First-principles data

crystal  space group  system  expt.  functional  remark  result
Pt5Cu  Cmmm  -  -  SevenNet-l3i5 (machine-learned potential)  -  mean atomic volume 15.1 Å³/atom
Mn5Co  Amm2, No. 38  -  -  r²SCAN+rVV10  -  average DOS within approximately ±0.2 eV of the Fermi level 1.194 states/eV per atom
BiAsO4  I41/amd  -  BiAsO4 (tetrarooseveltite, scheelite type, I41/a): refractive index 2.2 (at 589 nm, mean index)  PBEsol  -  RI at 193 nm 2.124; imaginary refractive index (193 nm) 1.050; mean long-wavelength refractive index 2.219; Δn (ne − no) 0.133
CdGeTe2  P4/mmm, No. 123  -  -  r2SCAN  -  mean atomic volume 27.4 Å³/atom
C8H6N2O2S4  P-1, No. 2  -  -  r²SCAN+D3(BJ)  -  calculated E_gap 1.29 eV
MgBeCd4Se6  P3m1, No. 156  -  -  PBEsol  -  mean atomic volume 25.9 Å³/atom
LaCr7O12  Im-3, No. 204  -  -  MACE-MPA-0 (machine-learned potential)  -  bulk modulus B 205 GPa
FeCo3B4  Pm  -0.75% uniaxial strain along [010]  -  PET-OMat-S (machine-learned potential)  -  mean atomic volume 7.8 Å³/atom
Ca8Te3SeF8  C2/m, No. 12  on the lattice of Ca8Te3SeH8  -  HSE12s  -  calculated E_gap 2.55 eV
Ga3Al3N5As  Pmm2, No. 25  -  -  LDA  -  calculated E_gap 0.00 eV
Li10Zn4O9  P42/nmc, No. 137  -  -  PBEsol  -  mean atomic volume 9.4 Å³/atom
WRh3  I4/mmm  -  -  mBEEF  -  average DOS within approximately ±0.2 eV of the Fermi level 0.603 states/eV per atom; energy per atom referenced to the P63/mmc structure 38.54 meV atom⁻¹
CoNiCu  P3m1, No. 156  -  -  rMS-RPBEl  -  magnetic moment 0.81 Bohr magnetons per atom
LaSc2O4  Cmcm, No. 63  -  -  HSE06  -  mean atomic volume 12.6 Å³/atom
ordered PbS0.25Se0.5Te0.25  P2/m, No. 10  -  -  LDA  doubtful: it includes the strain energy of another functional's geometry  E_f -0.45 eV atom⁻¹
SrCr4Se8  R-3m, No. 166  spins alternating (10-10) planes  -  PBEsol  -  calculated E_gap 0.00 eV
MgAu2CoC  P4/mmm, No. 123  -  -  LDA  -  magnetic moment 0.00 Bohr magnetons per atom
NiAgPd2In2  P3m1, No. 156  +2% biaxial strain in the (11-20) plane, other dimensions held  -  HISS  -  calculated E_gap 0.00 eV
ZnSe2  Fm-3m, No. 225  -  -  r2SCAN  -  average DOS within approximately ±0.2 eV of the Fermi level 0.561 states/eV per atom; ⟨vF⟩ 9.266 10⁵ m/s
LaSc3O6  Imm2, No. 44  -  -  mBJ  -  hole conductivity effective mass (directional harmonic mean) 1.408 m₀
infinite-layer SrCuO2  P4/mmm  -2.4% biaxial strain in the (100) plane  -  vdW-DF  -  average DOS within approximately ±0.2 eV of the Fermi level 0.210 states/eV per atom; ⟨vF⟩ 5.975 10⁵ m/s; strain energy 9.987 meV atom⁻¹; average in-plane stress (tensile positive) -4.807 GPa
LiAgPb2Te2F2  P-4m2, No. 115  -  -  PBEsol  -  CBM effective mass 0.24 m₀
MnPdNi6  P-6m2, No. 187  -  -  PBEsol  -  mean atomic volume 11.2 Å³/atom
Pd2B  I4/mcm, No. 140  -  -  MS-B86bl  -  E_f -0.14 eV atom⁻¹